hexagonal TaFeGe (10-10) in No. 189, film thickness 5.4 Å by PBEsol+DMFT → largest long-lived d-shell local moment in the paramagnetic state 1.730 μB, largest instantaneous d-electron local moment 2.287 μB
orthorhombic LaHfCo10 in No. 47, neutral Co vacancy (V_Co) (site 3 of 5), 24-atom simulation cell by PBEsol+DMFT → largest long-lived d-shell local moment in the paramagnetic state 0.958 μB, largest instantaneous d-electron local moment 1.670 μB
monoclinic MgCu2V2O8 in No. 12 by PBEsol+DMFT (remark: not the ground state) → largest long-lived d-shell local moment in the paramagnetic state 0.779 μB, largest instantaneous d-electron local moment 1.438 μB
hexagonal Ta4VN5 in No. 187, substitutional Ni impurity at the vanadium site (Ni_V), 1 in every 4 substituted by PBEsol+DMFT → largest long-lived d-shell local moment in the paramagnetic state 0.501 μB, largest instantaneous d-electron local moment 1.752 μB
cubic TiNi4Cu in No. 216 by PBEsol+DMFT → largest long-lived d-shell local moment in the paramagnetic state 0.094 μB, largest instantaneous d-electron local moment 1.627 μB
monoclinic RuOsPO5 in No. 15 by PBEsol+DMFT → largest long-lived d-shell local moment in the paramagnetic state 0.032 μB, largest instantaneous d-electron local moment 1.047 μB, quasiparticle mass enhancement 1/Z 1.033
Co4Ga3Ge in R3, Si substituting for Ge, 1 in 4 by PBEsol+DMFT → largest long-lived d-shell local moment in the paramagnetic state 0.340 μB, largest instantaneous d-electron local moment 1.419 μB
tetragonal CoPt4Zn (110) in No. 123, film thickness 5.8 Å by PBEsol+DMFT → largest long-lived d-shell local moment in the paramagnetic state 1.866 μB, largest instantaneous d-electron local moment 2.057 μB
tetragonal VSn (001) in No. 139, film thickness 14.8 Å by PBEsol+DMFT → largest long-lived d-shell local moment in the paramagnetic state 0.280 μB, largest instantaneous d-electron local moment 1.926 μB, quasiparticle mass enhancement 1/Z 1.290
Heusler FeCo2Ga by PBEsol+DMFT → largest long-lived d-shell local moment in the paramagnetic state 2.580 μB, largest instantaneous d-electron local moment 2.786 μB
orthorhombic Zr2Ti4NbN7 in No. 71, substitutional Mn impurity at the Ti site (Mn_Ti) (site 1 of 2), with 25% manganese by PBEsol+DMFT → largest long-lived d-shell local moment in the paramagnetic state 4.514 μB, largest instantaneous d-electron local moment 4.573 μB
orthorhombic W2Mo in No. 63 by PBEsol+DMFT → largest long-lived d-shell local moment in the paramagnetic state 0.064 μB, largest instantaneous d-electron local moment 1.715 μB, quasiparticle mass enhancement 1/Z 1.033